DFT results

We ran DFT-PBE on GaSrGeH (space group P3m1) (biaxial ε_∥ = +1%, (0001) plane) and found that its calculated electronic band gap is 0.3 eV.
Measurements on ZnTe (F-43m) at ambient pressure find a band gap of 2.26 eV (298 K). When sphalerite ZnTe (at 3 GPa) is calculated with DFT (LDA), the calculated electronic band gap is 1.6 eV.
When O3-CoLiO2 (biaxial ε_∥ = -1.5%, (0001) plane) is calculated with RPBE, the calculated electronic band gap is 0.9 eV.
In the lab, unstrained SrS (rock salt, Fm-3m) shows a band gap of 4.3 eV (indirect). When SrS (space group Fm-3m) (with the lattice vectors of BaS) is calculated with optB88-vdW, the calculated electronic band gap is 2.7 eV.